DFT results

Crystal & Symmetry & Case & Method & Remark & Result \\
\hline
monoclinic Al₃GaN₃As & Pm, #6 & - & rSCAN & - & D(E) averaged from about 0.4 eV below to about 0.4 eV above E_F 0.046 states/eV per atom \\
monoclinic VHfS₂Te₂ & P2/m, #10 & isolated sheet, 2 layers thick & LDA & - & calculated bandgap energy 0.00 eV \\
monoclinic ordered Mg₀.₅Zn₀.₅Se & Cm, #8 & - & PBEsol & - & average electron effective mass 0.14 m0 \\
rhombohedral ZnAg₂La(101̄0) & R3̄m, #166 & film thickness 7.9 Å & optB88-vdW & doubtful: it includes the strain energy of another functional's geometry & E_surf 0.88 J/m^2 \\